## Ge₂HfO₈Zr (No. 12)
DFT-HSE06 results
calculated E_g: 3.23 eV